DFT results

crystal; space group; method; result
Be2ZnTe3; Cc, no. 9; r²SCAN; "D_calc 5.26 g cm⁻³; E_hull (compound itself excluded from the hull) 9 meV per atom; E_coh 3.13 eV atom⁻¹"
ordered Hf0.75Ti0.25O2; P-1, no. 2; r²SCAN; "D_calc 8.84 g cm⁻³; E_hull (compound itself excluded from the hull) 27 meV per atom; E_coh 7.53 eV atom⁻¹"
TaLiF6; R-3, no. 148; r2SCAN+D4; "D_calc 4.86 g cm⁻³; E_hull (compound itself excluded from the hull) -73 meV per atom"
ullmannite-type NiSbSe; -; r²SCAN; "D_calc 7.59 g cm⁻³; E_hull (compound itself excluded from the hull) -15 meV per atom; E_coh 3.55 eV atom⁻¹; density of states at the Fermi energy 0.46 per eV per atom"